First-principles data

- m-ZrO2, fluorine-for-oxygen substitution (FO), +1 charged defect at the triply coordinated oxygen position: GGA-PBEsol on-site force constant of F along the softest direction 2.6 eV/Å², on-site force constant of F along the intermediate principal axis 7.8 eV/Å², largest eigenvalue of the on-site force-constant matrix of F 14.4 eV/Å²
- diamond (C), fluorine interstitial (F(i)), net charge +1 e: HSE06 (remark: from a small supercell, whose images affect the defect strongly; rough, as an atom is too loosely held to be harmonic) on-site force constant of F along the softest direction 5.3 eV/Å², on-site force constant of F along the intermediate principal axis 24.1 eV/Å², largest eigenvalue of the on-site force-constant matrix of F 103 eV/Å²